V impurity at the bcc-Mo Σ19(116)[1-10] STGB, Mo substitutional site, 3.7 Å off the boundary plane, 1 solute/0.61 nm²
functional: DFT-r2SCAN
remark: this method missed its lab check
segregation energy from a substitutional site in bulk Mo (negative if bound): 0.07 eV